Task: estimate the TM result for a neutral At-on-Zn antisite in ZnAt2 in I-42d (30-atom cell).
Answer: net spin magnetic moment per cell 3 μ_B and maximum local spin moment 0.963 μ_B

Task: estimate the DFT (r2SCAN) result for the (100) surface of TiNb2Mo3 in Cmm2 (9.5 Å film).
Answer: D(E) averaged from about 0.2 eV below to about 0.2 eV above E_F 1.017 states/eV per atom

Q: What does DFT (PBEsol) give for a Gd dopant on a Pb site in rock-salt PbTe (1 out of 16)?
A: The lattice parameter along the a axis is 6.439 Å, the average nearest-neighbor distance at the 6-coordinate dopant site is 3.139 Å and the relative change in mean atomic volume is -0.258 %.

Q: What does DFT (r2SCAN) give for the (11-20) face of CaSn2Te3 in P-3m1, No. 164 (8.9 Å slab)?
A: The specific surface energy is 0.32 J/m².

Q: What does DFT (PBEsol) give for Mn3Fe4Co2Ni in Pmmm, No. 47 (remark: doubtful)?
A: The D(E) averaged from about 0.2 eV below to about 0.2 eV above E_F is 1.308 states/eV per atom, the electron spin polarization in an energy window around E_F is -7.60 %, the polycrystalline shear modulus in the Voigt-Reuss-Hill approximation is 138.9 GPa, the aggregate Young's modulus Y (VRH) is 334.4 GPa, the maximum local spin moment is 1.657 μ_B and the Voigt-Reuss-Hill Poisson ratio ν_VRH is 0.204.

Task: estimate the DFT (PBEsol) result for Rb4Cd4O2SeS3 in P1, No. 1.
Answer: mean atomic volume 25.2 Å^3/atom

Q: What does DFT (r2SCAN) give for a film with its surfaces parallel to the (110) planes of Au4Si (thickness ≈ 8 Å, Ag substituted for the outermost Au)?
A: The valence band maximum below the vacuum level is 3.83 eV.

Q: What does PET-OMat-S+D3(BJ) (machine-learned potential) give for a two-dimensional crystal of γ-H4NI (1 monolayer)?
A: The cleavage energy is 0.28 J/m².

Task: estimate the r²SCAN+SOC result for ZrTiN2 in I41/amd.
Answer: D(E) averaged from about 0.4 eV below to about 0.4 eV above E_F 0.424 states/eV per atom

Task: estimate the DFT (PBEsol) result for the (010) surface of Li2NbO3 in C2/m (13.2 Å film).
Answer: computed band gap 0.55 eV

Q: What does MACE-MPA-0 (machine-learned potential) give for Sc3NiZn2 in P2/m, No. 10?
A: The mean atomic volume is 17.7 Å^3/atom.

Task: estimate the PET-OMat-S+D3(BJ) (machine-learned potential) result for a neutral K vacancy (14-fold site) in K2Li2SSe in P4mm (24-atom cell, from the pure elements).
Answer: defect formation enthalpy ΔH_f 2.59 eV

Task: estimate the r²SCAN+SOC result for the (110) face of Hf3Ti2N5 in I4/mmm, No. 139 (8.8 Å slab).
Answer: vacuum work function 2.10 eV

Task: estimate the vdW-DF-C09 result for the (100) surface of Y4CoAg in C2/c (12.2 Å film) (remark: doubtful: it includes the strain energy of another functional's geometry).
Answer: specific surface energy 1.49 J/m²

Task: estimate the PET-OMAD-S (machine-learned potential) result for Sb substituting for Cu in Pt2CuAl in P4/mmm (1 in 8).
Answer: energy of substitution 1.33 eV

Q: What does hybrid DFT (HSE06) give for the (010) face of Au2Ag7Ga2 in C2/m, No. 12 (4.0 Å slab) (remark: doubtful: it includes the strain energy of another functional's geometry)?
A: The specific surface energy is 0.96 J/m².

Task: estimate the DFT (LDA) result for a Bi dopant on a Pt site in TiPtTe4 in P-3m1, No. 164 (1 out of 4).
Answer: D(E) averaged from about 0.4 eV below to about 0.4 eV above E_F 0.573 states/eV per atom

Task: estimate the PET-OMAD-S (machine-learned potential) result for NaLi2Au3C6 in R32, No. 155.
Answer: polycrystalline shear modulus in the Voigt-Reuss-Hill approximation 20.30 GPa, aggregate Young's modulus Y (VRH) 51.40 GPa, highest Γ-point phonon frequency of the simulation cell 1973 cm-1, mixing enthalpy with respect to P-6m2 LiAuC2 and P-6m2 NaAuC2 3.425 meV atom⁻¹ and Voigt-Reuss-Hill Poisson ratio ν_VRH 0.266

Q: What does DFT (r2SCAN) give for the (010) face of V3Cr in Immm, No. 71 (6.2 Å slab)?
A: The vacuum work function is 4.90 eV.

Task: estimate the hybrid DFT (HSE06) result for the (100) face of AgCd2AlS4 in I-42m, No. 121 (5.7 Å slab).
Answer: specific surface energy 0.64 J/m²

Q: What does DFT (r2SCAN) give for a Li dopant on a Pd site (12-fold site) in Pd5InGe in P4/mmm, No. 123 (1 out of 20)?
A: The energy of substitution is -0.41 eV.

Q: What does r²SCAN+D3(BJ) give for a two-dimensional crystal of UB2O6 in C2/c, No. 15 (1 monolayer)?
A: The hole conductivity effective mass (directional harmonic mean) is 4.233 m0.

Task: estimate the PET-OMAD-S (machine-learned potential) result for Nb5In2 in C2/m.
Answer: mean atomic volume 18.5 Å^3/atom

Q: What does DFT (r2SCAN) give for La3AgAl3Ge2 in P31m?
A: The lattice parameter along the a axis is 7.363 Å and the length of lattice vector c is 4.480 Å.